Calculated properties

Formula; Space group; Case; Functional; Remark; Result
TiNbH4; R-3m; -; DFT-r2SCAN; -; DOS near EF (about ±0.4 eV) 0.372 states/eV per atom
Hf2S3Se; P3m1; Cl atom occupying a S lattice site (site 3 of 3), 1-in-12 replacement; r²SCAN+D3(BJ); -; ΔE_sub 0.12 eV
TaNb3AsP3; Cm; -; PET-OMat-S (machine-learned potential); without LO-TO splitting; top zone-centre optical mode 405 cm^-1
PtCdPb; P4/nmm; (100) slab, 11.8 Å thin film; DFT-PBE; doubtful: the k-mesh, or the interpolation on it, may be too coarse; total DOS at the Fermi energy 0.537 states/eV per atom
ZrMoP2; Imm2; -; PET-OMat-S (machine-learned potential); without LO-TO splitting; top zone-centre optical mode 370 cm^-1
HfTaSi2; R-3m; (11-20) slab, 3.7 Å thin film; DFT-PBEsol; -; "⟨dNN⟩ 2.469 Å; film thickness (nucleus to nucleus) 2.415 Å; shortest interatomic distance d_min 2.443 Å"
PtCuO2; Pmna; (110) slab, 8.2 Å thin film; DFT-PBEsol; -; surface energy σ 1.38 J m⁻²
Si5GeN8; Pm; neutral missing N atom (site 2 of 8), 28-site supercell; HSE06@PBE; -; "calculated largest eigenvalue gap in the neighborhood of the Fermi level 2.098 eV; calculated E_LUMO − E_HOMO 1.568 eV; net spin magnetic moment per cell 1 Bohr magnetons; highest spin magnetic moment among all atomic sites 0.214 Bohr magnetons"
HfZrS2Se2; Cm; 2D form, 1L nanosheet; PBE+D3(BJ); -; "⟨dNN⟩ 2.586 Å; vertical distance between the top and bottom atoms 3.049 Å; lattice constant a 3.687 Å; b lattice parameter 6.378 Å"
TaNbN2; P31m; -; AM05; -; DOS near EF (about ±0.4 eV) 0.123 states/eV per atom
In2AlAs3; P3m1; neutral missing As atom (site 1 of 6), 48-site supercell; DFT-r2SCAN; doubtful; net spin magnetic moment per cell 0.956 Bohr magnetons
HfWS2Se2; P3m1; neutral Se vacancy (next to 3 W), 24-atom cell; rVV10; -; "average outward breathing displacement of the defect's nearest neighbours -0.037 Å; largest displacement of a host atom 0.173 Å"
Fe2SeS; -; 2D form; DFT (LDA); -; "⟨dNN⟩ 2.161 Å; vertical distance between the top and bottom atoms 2.768 Å; lattice constant a 5.028 Å; b lattice parameter 5.031 Å; average distance d_avg from S to the 4 nearest atoms 2.126 Å; average distance d_avg from Se to the 4 nearest atoms 2.265 Å"
TaNbN; P3m1; (11-20) slab, 7.7 Å thin film; PET-MAD-S 1.6 (machine-learned potential); -; surface energy σ 2.91 J m⁻²
BaPtSi3; I4mm; La atom occupying a Ba lattice site, 1-in-5 replacement; DFT-PBEsol; -; DOS near EF (about ±0.4 eV) 0.317 states/eV per atom
α-quartz GeO2; -; (0001) slab, 9.6 Å thin film; RPBE; -; surface energy σ 0.45 J m⁻²